Simulation summary

Q: What does ωB97M-V//ωB97X-D3(BJ) give for the pre-reaction adduct of HN(CH₃)₂ with the OSiH₂OSiH₂OSiH₂OSiH₂ ring en route to CH₃N(CH₃)SiH₂OSiH₂OSiH₂OSiH₂OH in the gas phase (singlet; second reactant: a molecular model of a siloxane ring of four Si; surface modeled: silica) (remark: not checked against measurements)?
A: The enthalpy change from the free reactants at 298 K is -31.2 kJ/mol.

Task: estimate the HISS result for O_i in a-In-Ga-Zn-O (In:Ga:Zn = 1:1:2) (E_F = E_CBM, μ_O = ½E(O₂), peroxide site, bond lengths at q = 0: O(1)–Zn 2.01 Å, O(1)–In 2.17 Å, O(2)–Zn 1.97 Å, O(2)–In 2.29 Å) (remark: a learned potential made the glass; not checked against measurements, and a related check on crystals missed; one site in one model).
Answer: formation energy in charge state 0 0.42 eV

Task: estimate the r2SCAN result for Si-site Mg (MgSi) in beta-silicon nitride (charge -2, Cs symmetry, atom: the defect's Mg, with 4 N as neighbours).
Answer: largest principal self-force constant with all other atoms frozen 21.4 eV/Å², middle eigenvalue of the on-site force-constant matrix with all other atoms held fixed 18.2 eV/Å² and self-force constant along the softest principal axis with the rest of the lattice frozen 15.7 eV/Å²

Task: estimate the ωB97M-V/SMD//B3LYP-D4 result for the aqueous cleavage of the Si-N bond of Si(OH)3-NH2 (a cluster model of silicon nitride) by water (helped by H3PO4) (3 further explicit waters, etchant at 1 mol/L, associative path) (remark: this method missed its lab check; ωB97M-V's Si-N barriers are far below those from measured etch rates).
Answer: electronic part (gas phase) of the Gibbs activation barrier at 25 °C 146.9 kJ/mol, continuum solvation term of the activation Gibbs energy ΔG‡ at 25 °C -93.9 kJ/mol, vibrational zero-point term in the activation Gibbs energy at T = 25 °C -3.3 kJ/mol, thermal enthalpy correction to ΔG‡ (excluding ZPE) at 25 °C -1.4 kJ/mol and contribution of the entropy of activation to ΔG‡ at 25 °C (−TΔS‡) 1.7 kJ/mol

Q: What does ωB97M-V//PBE0-D3(BJ) give for the gas-phase reaction Si(OMe)3(OPh) → Si(OMe)3 + OPh (remark: not checked against measurements)?
A: The ΔH_diss(298 K) of the bond is 453.5 kJ/mol, the Gibbs free energy change of the reaction at 298 K and 1 bar is 397 kJ/mol, the Gibbs free energy change of the reaction at 500 K and 1 bar is 357 kJ/mol and the Gibbs free energy change of the reaction at 700 K and 1 bar is 317 kJ/mol.

Q: What does PBEsol give for wz-Al₀.₇₅Sc₀.₂₅N:Mg,Hf with 4.17% Mg and 4.17% Hf as percentages of all cation sites (zero external stress, random alloy modelled by one Al₃₂Sc₁₂Hf₂Mg₂N₄₈ SQS, no domain walls) (remark: the same calculation in r2SCAN+rVV10 missed its lab check)?
A: The piezoelectric strain constant d33 is 24.1 pm/V, the piezoelectric strain constant d31 is -8.8 pm/V, the piezoelectric strain constant d15 is -3.0 pm/V and the d33,f (clamped film, along c) is 12.73 pm/V.

Task: estimate the transition-state theory on rev-vdW-DF2//r2SCAN+rVV10 result for the reaction NMe3 → C3H8N* + H* (by C-H scission; NMe3 = trimethylamine) on bare Ru(0001) (1.01 nm² cell, gas at 10 Pa) (remark: this method missed its lab check on sticking probabilities; assumes that the H is carried off).
Answer: log₁₀ of the net reaction rate per surface site (s⁻¹) at 150 °C, side reactions ignored 4.5, log₁₀ of the net reaction rate per surface site (s⁻¹) at 250 °C, side reactions ignored 4.5, log₁₀ of the net reaction rate per surface site (s⁻¹) at 350 °C, side reactions ignored 4.4 and log₁₀ of the net reaction rate per surface site (s⁻¹) at 450 °C, side reactions ignored 4.3

Task: estimate the ωB97M-V//ωB97X-D3(BJ) result for dissociative attachment of an electron to an isolated BF₃(py) molecule to give BF₂(py) and an atomic fluorine anion (py: pyridine) (remark: not checked against measurements).
Answer: reaction threshold energy from thermochemistry at 0 K 2.41 eV

Task: estimate the scalar-relativistic r2SCAN result for a pair of neutral In and Sn atoms in vacuum (lowest state identified, spin-unrestricted SCF) (remark: spin-contaminated, so the true ground state's may differ).
Answer: 2M_S at R = 0.5 Å 1

Q: What does r2SCAN-D4//ωB97X-D3(BJ) give for the gas-phase dissociative ionization e⁻ + ZnEt(OH) → ZnEt⁺ + OH + 2 e⁻ (remark: not checked against measurements)?
A: The reaction threshold energy from thermochemistry at 0 K is 11.30 eV.

Q: What does transition-state theory on ωB97M-V//r2SCAN+rVV10 with a CCSD(T) cluster correction give for the reaction AsH3(g) + H* → AsH2* + H2(g) (exchange with a surface group; the two bonds swap partners) at a surface Si atom that is rebonded to a step on hydrogen-terminated Si(001)-2×1 surface with SB steps in the rebonded configuration (4.73 nm² simulation cell) (remark: not checked against measurements; a lower path may exist)?
A: The log10 of the rate constant in s⁻¹ from the adsorbed state at 800 °C is 0.4.

Task: estimate the ωB97M-V/SMD//B3LYP-D4 result for Si-O bond breaking by HF₂⁻(aq) in SiO₂ modeled as a Si(OH)₂F-OSiH₃ cluster (3 added explicit waters, c(etchant) = 1 mol/L, along the associative path) (remark: this method missed its lab check).
Answer: electronic part (gas phase) of the Gibbs activation barrier at 25 °C -85.5 kJ/mol, continuum solvation term of the activation Gibbs energy ΔG‡ at 25 °C 46.5 kJ/mol, vibrational zero-point term in the activation Gibbs energy at T = 25 °C 17.2 kJ/mol, thermal enthalpy correction to ΔG‡ (excluding ZPE) at 25 °C -3.6 kJ/mol and contribution of the entropy of activation to ΔG‡ at 25 °C (−TΔS‡) 62.4 kJ/mol